First-principles data

Crystal & System & Method & Shortest C–Ir bond length between adsorbate and surface [Å] & Length of the longest C-C bond within the adsorbed species [Å] \\
\hline
EtCpH on Ir(111) & EtCpH: 1-ethylcyclopentadiene & rev-vdW-DF2 & 2.13 & 1.54 \\